{"compound": "NH4SnBr3 (ammonium tin tribromide)", "space_group": "R3", "method": "r²SCAN+rVV10", "ΔE_f [eV atom⁻¹]": -0.64}